Compound, Symmetry, System, Theory, "Transverse strain (perpendicular to the load and to [1-10], at 12.8% tensile strain) [%]"
silicon, Fd-3m, "ordered alloy with carbon at a site fraction x = 1/32 on the silicon sublattice, neutral Si31C cell of symmetry I-43m, in tension along [111], other stresses relaxed", DFT (r2SCAN), -1.4